Task: estimate the r²SCAN+rVV10 result for the reaction C9H22NO3Si* → C9H21NO3Si + H* at a full inhibitor layer of (3-aminopropyl)triethoxysilane (bound by APTES → SiC9H22NO3* + ½ H2; 1.3 per nm²) on bare Ru(0001) surface (1.57 nm² cell).
Answer: zero-point correction to the activation barrier -0.15 eV